Computed values

Q: What does r²SCAN give for Li2PdIn (space group F-43m)?
A: The 400–700 nm absorption cross section per volume of a sphere in water in the small-particle limit is 45 μm²/μm³ and the 700–1350 nm absorption cross section per volume of a sphere in water in the small-particle limit is 1.4 μm²/μm³.

Q: What does r²SCAN give for Ag4InP10 (space group R3m)?
A: The 400–700 nm absorption cross section per volume of a sphere in water in the small-particle limit is 5.7 μm²/μm³ and the 700–1350 nm absorption cross section per volume of a sphere in water in the small-particle limit is 2.7 μm²/μm³.

Q: What does r²SCAN give for intermetallic Hf2MoGa5 (space group I4/mmm, #139)?
A: The 400–700 nm absorption cross section per volume of a sphere in water in the small-particle limit is 13 μm²/μm³ and the 700–1350 nm absorption cross section per volume of a sphere in water in the small-particle limit is 4.5 μm²/μm³.

Task: estimate the r²SCAN result for intermetallic Zr5AgIn4 (space group P4/mmm, #123).
Answer: 400–700 nm absorption cross section per volume of a sphere in water in the small-particle limit 15 μm²/μm³ and 700–1350 nm absorption cross section per volume of a sphere in water in the small-particle limit 7.0 μm²/μm³

Task: estimate the r²SCAN result for the hafnium titanium carbide HfTi5C4 (space group C2/m, #12).
Answer: 400–700 nm absorption cross section per volume of a sphere in water in the small-particle limit 15 μm²/μm³ and 700–1350 nm absorption cross section per volume of a sphere in water in the small-particle limit 6.1 μm²/μm³

Q: What does r²SCAN give for the scandium hafnium nickel antimonide ScHfNi2Sb2 (space group I-42d, #122)?
A: The 400–700 nm absorption cross section per volume of a sphere in water in the small-particle limit is 8.1 μm²/μm³ and the 700–1350 nm absorption cross section per volume of a sphere in water in the small-particle limit is 2.8 μm²/μm³.

Q: What does r²SCAN give for intermetallic YRuIn4 (space group Pmma, #51)?
A: The 400–700 nm absorption cross section per volume of a sphere in water in the small-particle limit is 13 μm²/μm³ and the 700–1350 nm absorption cross section per volume of a sphere in water in the small-particle limit is 3.6 μm²/μm³.

Q: What does r²SCAN give for intermetallic Mg7InGa5 (space group Imm2, #44)?
A: The 400–700 nm absorption cross section per volume of a sphere in water in the small-particle limit is 6.6 μm²/μm³ and the 700–1350 nm absorption cross section per volume of a sphere in water in the small-particle limit is 1.4 μm²/μm³.